At the r2SCAN+rVV10 level, C6H12N6O9Pb in P-1, No. 2 shows a formation energy of -0.49 eV/atom.
According to r2SCAN+rVV10, Ba4BiTe2 in I4_1/amd, No. 141 has a net magnetic moment of 0.13 μB/atom.
According to DFT (r2SCAN), Li2PaF6 in P-31m, No. 162 has a mean electron effective mass of 41.00 m_e.
According to DFT (r2SCAN), Pt6Cu3Al in P2_1/m, No. 11 has a volume of 14.0 Å³/atom.
According to DFT (r2SCAN), Rh7Sn in Fm-3m, No. 225 has a mean Bader basin volume (Rh) of 14.5 Å³ and a mean Bader basin volume (Sn) of 13.4 Å³.
At the DFT (r2SCAN) level, LiDFP in C2/c, No. 15 shows an electron density of states mass of 0.66 m_e, an effective density of conduction states at 300 K of 1.4e+19 per cm³, a distance to the next conduction band of 1.26 eV, a hole mass of 29 m_e, a hole density of states mass of 17 m_e and an effective density of valence states at 300 K of 1.7e+21 per cm³.
According to DFT (r2SCAN), Na2SrPuO4 in P2/m, No. 10 has an electron density of states mass of 4.8 m_e, an effective density of conduction states at 300 K of 2.6e+20 per cm³, a distance to the next conduction band of its spin of 0.03 eV, a hole mass of 26 m_e, a hole density of states mass of 15 m_e and an effective density of valence states at 300 K of 1.4e+21 per cm³.
At the DFT (r2SCAN) level, SrAgSn in Imm2 shows a mean interband ε2 from 800 to 2500 nm of 8.2.
At the DFT (r2SCAN) level, Li3AgPu2Se6 in C2/m, No. 12 shows a band centre from the valence band top (filled shells, Se 4p) of -2.17 eV.
At the r2SCAN+U level, Mn2FeTa6O18 in C2/m, No. 12 shows a sizes of spin moments (with spin-orbit coupling, Mn) of 4.20 μB and a sizes of spin moments (with spin-orbit coupling, Fe) of 3.48 μB.
According to DFT (r2SCAN), La3(BO3)S3 in P-1, No. 2 has a distance to the next valence band of 0.13 eV.
At the DFT (r2SCAN) level, La4RhSb in C2/c, No. 15 shows a theoretical band gap of 0.00 eV.
At the DFT (r2SCAN) level, Y6Si2C in P2_1/c, No. 14 shows a net magnetic moment of 0.37 μB/atom.
According to DFT (r2SCAN), Sc2Pd4GeSi in Amm2, No. 38 has an electrons per atom (filled shells, Sc 3d) of 1.8, a band centre from the Fermi level (filled shells, Sc 3d) of -2.25 eV, an electrons per atom (filled shells, Pd 4d) of 9.2, a band centre from the Fermi level (filled shells, Pd 4d) of -3.73 eV, an electrons per atom (filled shells, Ge 4s) of 1.4 and a band centre from the Fermi level (filled shells, Ge 4s) of -9.35 eV.
At the DFT (r2SCAN) level, SrAgAu in Pnma shows an absorption of a small sphere in water (400 to 700 nm) of 30 μm²/μm³ and an absorption of a small sphere in water (700 to 1350 nm) of 8.4 μm²/μm³.
At the r2SCAN+rVV10 level, LaAgSe2 in R-3m, No. 166 shows a mean Bader charge (Ag) of 0.37 e, a mean Bader charge (La) of 1.83 e and a mean Bader charge (Se) of -1.10 e.